[RPBE//r2SCAN+rVV10] AlN(0001) with 75% of the surface Al atoms terminated by NH2 and 25% by NH3, after adsorption of 2.0 HF/nm², 1.00 nm² cell (remark: the polar slab has an unscreened field): shift of the vacuum level from the unmodified surface (against the potential deep in the slab) = 0.01 eV
[DD-PBE0 on HSE06 geometries] gallium(III) nitride, Vac(Ga)-Sc(Ga) associate, charge 0, spin 3/2, about Cs symmetry, nucleus: Ga with 4 N at 1.93 to 1.95 Å, 3.89 Å from the atom with the most spin: quadrupole coupling eQVzz/h of ⁶⁹Ga = 9.55 MHz, net spin on the atom (in its Voronoi cell) = -0.001 electrons
[rev-vdW-DF2] SnSSe (S/Sn/Se, bottom to top) atop monolayer PtSe2, AbC AcB stacking, sites lettered from the bottom, anions in capitals, strained to a common lattice (remark: not checked against measurements; rough, as the gap is nearly or fully closed; sensitive to the choice of valence shells): interlayer spacing between the facing atomic planes = 2.888 Å
[r2SCAN+rVV10] rearranged fluorinated (-111)-oriented monoclinic HfO2 surface with F, after adsorption of 1.5 × 10¹⁴ HF molecules/cm², reaction HF(g) → HF(surface, split or whole), 1.31 nm² cell (remark: not checked against measurements; a rebuilt layer, which a real surface needn't reach): mean reaction energy (from zero up to this coverage) = -1.37 eV, mean reaction energy (from 0.8 per nm² up to this coverage) = -1.60 eV
[harmonic transition-state theory on r2SCAN+rVV10//rev-vdW-DF2] dissociation SiH4* → SiH3* + H* on the mixed Ru/Si-terminated RuSi(110) surface (CsCl structure) precovered with 16.5 Ru atoms per nm², 0.97 nm² cell (remark: the same calculation in rev-vdW-DF2 missed its lab check on clean surfaces' barriers; the program warned about an electronic state; may include the slab's own magnetism; no saddle, as the path falls straight to the products; may be too fast, as any rise to the separated fragments isn't counted; a reactant or product has no intact minimum; further bonds break past the saddle): log10 of the backward rate constant in s⁻¹ (300 °C, per site at unit coverages) = 10.7
[DD-PBE0 on HSE06 geometries] ordered Hf0.5Zr0.5O2 [No. 7], Ta(Hf)-Sr(Hf) associate, polar orthorhombic phase, Hf and Zr in alternate (001) planes, charge 0, spin 1/2, about C1 symmetry, nucleus: Ta with 7 O at 1.85 to 2.28 Å, part of the defect, 3.74 Å from the atom with the most spin (remark: this charge is never the stable one): net spin on the atom (in its Voronoi cell) = 0.000 electrons
[r2SCAN+rVV10] MgSiO3 in non-crystalline form, reaction Mg-O + HCl → Mg-Cl + H-O of one molecule with one Mg-O bond, at one 3.71 Å bond picked for a low transition state, with the attacked Mg bonded to 5 O, and the leaving O to 2 Si and 1 Mg at angles of 66°, 116° and 143° to the bond (remark: a learned potential made the glass; other bonds change too; the molecule falls apart with no barrier; the attacked bond doesn't fully break; counted from a lower form of the glass): zero-point correction to the reaction energy (from the free gas and the empty glass) = 0.11 eV
[hybrid DFT (HSE06)] O vacancy near the interface of SiO2 on Si3N4 (model 2), 4.2 Å into the amorphous SiO2 from interface 1, at a site bonded to 2 Si (remark: one site in one model; this method missed its lab check): isotropic Si-29 hyperfine coupling of the atom with the most spin (charge state +1) = -1084.7 MHz